Computed values

PET-MAD-S 1.6 (machine-learned potential) predicts that Sn3PbC2Ge2 (R3m, rhombohedral) (remark: doubtful: the cell and its end members may not have kept one structure) has a mixing energy relative to Pb2CGe and Sn2CGe in the R3m structure of 22.17 meV per atom.